Calculated properties

- KFeF₄ (No. 63): r2SCAN+U shifted to the HSE06 gap refractive index for 589 nm light polarised parallel to the a-axis 1.49, refractive index along the b axis at 589 nm 1.52, refractive index nc at 589 nm 1.49